First-principles data

Formula & Space group & System & Method & Remark & Result \\
\hline
Fe5Co4Ni & P4/mmm, #123 & (001) plane strained biaxially by +0.5% & EAM (force field) & - & energy relative to the unstrained cell 0.200 meV/atom; mean in-plane stress, positive in tension 0.568 GPa \\
ScAlO3 (scandium orthoaluminate) & R3m, #160 & -1% strain applied along the [11-20] axis & PET-MAD-S 1.6 (machine-learned potential) & - & energy relative to the unstrained cell 0.759 meV/atom; uniaxial stress, positive in tension -2.347 GPa \\
CoCuGeSi & Pmc21, #26 & -1.2% strain applied along the [010] axis & PBEsol & - & density of states within about 0.2 eV of the Fermi level 0.306 states/eV per atom; energy relative to the unstrained cell 0.865 meV/atom; uniaxial stress, positive in tension -1.605 GPa \\
Ga3AlP4 & P3m1, #156 & uniaxial [0001] strain of +2%, laterally clamped & PBEsol & - & lowest optical phonon at the zone centre (negative if imaginary) 63.25 cm⁻¹; mean electronic relative permittivity 10.03; long-wavelength refractive index (mean over directions) 3.167 \\
AgCuPdSn & Pmm2, #25 & - & r²SCAN & - & density of states within about 0.2 eV of the Fermi level 0.311 states/eV per atom \\
GeC & P63/mmc & - & LAK & - & density of states within about 0.2 eV of the Fermi level 0.210 states/eV per atom; mean Fermi velocity 6.827 10⁵ m/s \\
Ba2SrTi3O9 & Pmm2 & +2% uniaxial strain along [010] & MACE-MPA-0 (machine-learned potential) & without LO-TO splitting & highest zone-center phonon 703 cm⁻¹ \\
ScGe2SbS5 & P3m1, #156 & - & PET-OMat-S (machine-learned potential) & doubtful: it includes the strain energy of another functional's geometry & formation energy -0.66 eV per atom \\
V2MnCoAs2 & R3m, #160 & (11-20) plane strained biaxially by -3% & HSEsol & - & theoretical band gap 1.00 eV \\
Al2B4N5Sb & Cm, #8 & - & r2SCAN+rVV10 & doubtful: the cells may differ in a second way, such as a distortion that only some of them made, so their differences needn't come from the stated change & volume 9.8 Å³ per atom \\
Hf3Zr3O2 & C2, #5 & (001) plane strained biaxially by -1% & PBEsol & - & lattice constant a 9.508 Å; lattice constant b 5.492 Å; lattice constant c 5.158 Å; density 10.37 g/cm³; mean distance to the nearest neighbour 2.221 Å; shortest distance from O to its first shell of neighbours 2.207 Å \\
Rb2CaH4 & I4/mmm, #139 & (110) plane strained biaxially by -2% & r²SCAN & without LO-TO splitting & highest zone-center phonon 1198 cm⁻¹ \\